Crystal; Space group; System; Functional; Nearest-neighbour Sr–N distance, charge state +4 [Å]; Sr off-site displacement, q = +4 [Å]; Nearest-neighbour Sr–N distance, charge state +2 [Å]; Sr off-site displacement, q = +2 [Å]; Nearest-neighbour Sr–N distance, charge state 0 [Å]; Sr off-site displacement, q = 0 [Å]
CN4Si2; Aea2; Sr at the Si position (Sr_Si); DD-RSH-CAM; 2.54; 3.15; 2.44; 2.53; 2.39; 1.43